* C₆H₁₈Cr₂N₁₂ (No. 148), under 1 GPa: r2SCAN (remark: doubtful) direction-averaged hole mass mh (harmonic mean) 5.509 m_e
* tin cadmium oxide Sn₂CdO₃ (No. 31), at the lattice parameters of Sn₂MgO₃: rev-vdW-DF2 electron band mass 0.31 m_e